At the transition-state theory on PBE0-D3(BJ) level, the gas-phase reaction Cu(OEt) → CuH + MeCHO (remark: not checked against measurements) shows a log10(k∞/s⁻¹) at 200 °C of 1.7, a log10(k∞/s⁻¹) at 300 °C of 3.7 and a log10(k∞/s⁻¹) at 400 °C of 5.2. At the transition-state theory on PBE0-D3(BJ) level, the gas-phase reaction In(NEt2)3 → In(NHEt)(NEt2)2 + C2H4 (remark: not checked against measurements) shows a log10(k∞/s⁻¹) at 200 °C of -13.7, a log10(k∞/s⁻¹) at 300 °C of -8.9 and a log10(k∞/s⁻¹) at 400 °C of -5.6. At the transition-state theory on PBE0-D3(BJ) level, the gas-phase reaction BMe2(OEt) → BMe2(OH) + C2H4 (remark: not checked against measurements) shows a log10(k∞/s⁻¹) at 200 °C of -15.6, a log10(k∞/s⁻¹) at 300 °C of -10.5 and a log10(k∞/s⁻¹) at 400 °C of -6.9. At the transition-state theory on r2SCAN-D4//PBE0-D3(BJ) level, the gas-phase reaction PH2(nPr) → PH3 + propene (remark: not checked against measurements) shows a log10(k∞/s⁻¹) at 200 °C of -16.0, a log10(k∞/s⁻¹) at 300 °C of -10.8 and a log10(k∞/s⁻¹) at 400 °C of -7.1. At the transition-state theory on CCSD(T)//PBE0-D3(BJ) level, the gas-phase reaction SnMe3(NHEt) → SnMe3(NH2) + C2H4 (remark: not checked against measurements) shows a log10(k∞/s⁻¹) at 200 °C of -15.5, a log10(k∞/s⁻¹) at 300 °C of -10.4 and a log10(k∞/s⁻¹) at 400 °C of -6.9. According to transition-state theory on PBE0-D3(BJ), the gas-phase reaction TeH(hmds) → Te + SiMe3(NHSiMe3) (hmds: bis(trimethylsilyl)amido) (remark: not checked against measurements; the products need a change of spin) has a log10(k∞/s⁻¹) at 200 °C of -2.1, a log10(k∞/s⁻¹) at 300 °C of 0.5 and a log10(k∞/s⁻¹) at 400 °C of 2.4. At the transition-state theory on CCSD(T)//PBE0-D3(BJ) level, the gas-phase reaction PH2(hmds) → PH + SiMe3(NHSiMe3) (hmds: bis(trimethylsilyl)amido) (remark: not checked against measurements; the products need a change of spin) shows a log10(k∞/s⁻¹) at 200 °C of -11.6, a log10(k∞/s⁻¹) at 300 °C of -7.2 and a log10(k∞/s⁻¹) at 400 °C of -4.2. At the transition-state theory on CCSD(T)//PBE0-D3(BJ) level, the gas-phase reaction BiH2(OtBu) → BiH2(OH) + Me2C=CH2 (remark: not checked against measurements) shows a log10(k∞/s⁻¹) at 200 °C of -12.9, a log10(k∞/s⁻¹) at 300 °C of -8.3 and a log10(k∞/s⁻¹) at 400 °C of -5.0. According to transition-state theory on ωB97M(2)//PBE0-D3(BJ), the gas-phase reaction Ga(OtBu) → Ga(OH) + Me2C=CH2 (remark: not checked against measurements) has a log10(k∞/s⁻¹) at 200 °C of -14.9, a log10(k∞/s⁻¹) at 300 °C of -9.9 and a log10(k∞/s⁻¹) at 400 °C of -6.4. At the transition-state theory on ωB97M(2)//PBE0-D3(BJ) level, the gas-phase reaction Zr(vinyl)Cl3 → ZrHCl3 + C2H2 (remark: not checked against measurements; the saddle lies below the separated products) shows a log10(k∞/s⁻¹) at 200 °C of -5.6, a log10(k∞/s⁻¹) at 300 °C of -2.3 and a log10(k∞/s⁻¹) at 400 °C of 0.0. At the transition-state theory on r2SCAN-D4//PBE0-D3(BJ) level, the gas-phase reaction ZnCl(NiPr2) → ZnCl(NHiPr) + propene (remark: not checked against measurements) shows a log10(k∞/s⁻¹) at 200 °C of -15.1, a log10(k∞/s⁻¹) at 300 °C of -10.2 and a log10(k∞/s⁻¹) at 400 °C of -6.7. According to transition-state theory on CCSD(T)//PBE0-D3(BJ), the gas-phase reaction SiH2(NEt2)2 → SiH3(NEt2) + EtN=CHMe (remark: not checked against measurements) has a log10(k∞/s⁻¹) at 200 °C of -20.5, a log10(k∞/s⁻¹) at 300 °C of -14.6 and a log10(k∞/s⁻¹) at 400 °C of -10.4.